{"formula": "Hf3Se", "sg": "I-4", "xc": "DFT (PBEsol)", "lattice constant a [Å]": 10.85, "lattice constant c [Å]": 5.282, "density [g/cm³]": 13.13, "mean distance to the nearest neighbour [Å]": 2.709, "shortest distance between two atoms [Å]": 2.695}
{"formula": "Eu3Bi2S4F4", "sg": "I4/mmm", "case": "two-dimensional structure, 1L", "xc": "rVV10", "cleavage energy [J/m²]": 0.8}
{"formula": "La3Bi2S", "sg": "P-3m1", "case": "(11-20) surface, 4.5 Å film", "xc": "HISS", "density of states within about 0.2 eV of the Fermi level [states/eV per atom]": 0.383}
{"formula": "ZrRhZnIn", "sg": "F-43m", "case": "neutral V_Zn, relative to the pure elements, supercell of 32 atoms", "xc": "DFT (PBEsol)", "defect formation energy [eV]": 0.4}
{"formula": "NaHS (11-20)", "sg": "R3m", "case": "thickness t = 19.9 Å", "xc": "r2SCAN meta-GGA", "ionization potential [eV]": 5.7}
{"formula": "Nb4SnC2S", "sg": "P-6m2", "case": "neutral C-on-S antisite, 32-atom cell", "xc": "r2SCAN+rVV10", "density of states within about 0.4 eV of the Fermi level [states/eV per atom]": 0.430}
{"formula": "AuAg8In3", "sg": "P3m1", "case": "neutral Au_Ag (site 7 of 8), relative to the pure elements, supercell of 48 atoms", "xc": "DFT (PBEsol)", "defect formation energy [eV]": -0.2}
{"formula": "BaVNiP2", "sg": "I-4m2", "xc": "r2SCAN meta-GGA", "lattice constant a [Å]": 3.904, "lattice constant c [Å]": 12.78, "density [g/cm³]": 5.268, "mean distance to the nearest neighbour [Å]": 2.526, "mean distance from P to its 4 nearest neighbours [Å]": 2.312}
{"formula": "YRhPtSi2", "sg": "Cmme", "case": "Ca_Y, 1 of 6 replaced", "xc": "r2SCAN meta-GGA", "density of states within about 0.4 eV of the Fermi level [states/eV per atom]": 0.314}
{"formula": "InGa2AlO6 (001)", "sg": "C2/c", "case": "thickness t = 10.4 Å", "xc": "vdW-DF2", "remark": "doubtful: it includes the strain energy of another functional's geometry", "surface energy [J/m²]": 1.2}
{"formula": "Ir3Ge", "sg": "I4/mcm", "xc": "r2SCAN meta-GGA", "lattice constant a [Å]": 5.282, "lattice constant c [Å]": 8.183, "density [g/cm³]": 18.89, "mean distance to the nearest neighbour [Å]": 2.519, "shortest distance between two atoms [Å]": 2.478}
{"formula": "GaAlS2Se", "sg": "Cm", "case": "neutral V_S (2-fold site), 30-atom supercell", "xc": "HSE06 hybrid DFT", "calculated widest gap near the Fermi level [eV]": 2.743, "calculated gap between filled and empty levels [eV]": 2.743}
{"formula": "Ba2VS4", "sg": "P2_1/m", "xc": "r2SCAN meta-GGA", "density of states within about 0.4 eV of the Fermi level [states/eV per atom]": 0.269, "spin polarisation near the Fermi level [%]": 99.20, "largest spin moment on one atom [μB]": 0.981}
{"formula": "ZnMoF6", "sg": "R-3", "xc": "r2SCAN meta-GGA", "energy of formation [eV per atom]": -2.7}
{"formula": "SrIr2SnSb (100)", "sg": "P4/nmm", "case": "thickness t = 8.8 Å", "xc": "vdW-DF-cx", "density of states within about 0.2 eV of the Fermi level [states/eV per atom]": 0.552}
{"formula": "KCuS", "sg": "Pnma", "case": "Cd substituting for Cu, 1 in 8", "xc": "RS-DDH", "calculated widest gap near the Fermi level [eV]": 1.727, "calculated gap between filled and empty levels [eV]": 1.429, "net spin moment of the cell [μB]": 1, "largest spin moment on one atom [μB]": 0.162}
{"formula": "Zr3O", "sg": "R-3c", "case": "(10-10) surface, 8.1 Å film", "xc": "DFT (PBEsol)", "calculated band gap [eV]": 0.0}
{"formula": "Sr2ZnPAs", "sg": "Cmc21", "case": "(110) surface, 12.2 Å film", "xc": "HISS", "electron affinity [eV]": 1.7}
{"formula": "chalcopyrite AgAlTe2", "case": "In_Ag, 1 of 8 replaced", "xc": "r2SCAN+rVV10", "remark": "doubtful: it includes the strain energy of another functional's geometry", "substitution energy [eV]": 1.3}
{"formula": "In3Ga3As5Sb", "sg": "Pmm2", "case": "Pb_In (next to 4 As), 1 of 6 replaced", "xc": "mBEEF", "remark": "doubtful: it includes the strain energy of another functional's geometry", "substitution energy [eV]": 1.2}
{"formula": "Ti4Ag3", "sg": "I4/mmm", "xc": "optB88-vdW", "density of states within about 0.4 eV of the Fermi level [states/eV per atom]": 0.723}
{"formula": "CuGa3P2Se2", "sg": "P-4m2", "xc": "PET-OMAD-S (machine-learned potential)", "shear modulus (Hill average) [GPa]": 35.99, "Young's modulus (Hill average) [GPa]": 92.80, "elastic constant C11 [GPa]": 128.7, "elastic constant C12 [GPa]": 34.07, "elastic constant C13 [GPa]": 57.62, "elastic constant C33 [GPa]": 103.9}
{"formula": "alpha-Fe2O3 (11-20)", "sg": "R-3c", "case": "thickness t = 7.0 Å", "xc": "DFT (PBEsol)", "net moment [μB per atom]": 0.9}
{"formula": "SiTe", "sg": "C2", "case": "two-dimensional structure, 2-layer-thick film", "xc": "HSE06+D3", "calculated band gap [eV]": 1.0, "expt.": "bulk SiTe (amorphous): optical gap 1.24 eV (mobility edge to mobility edge transition, pump-probe reflectivity)"}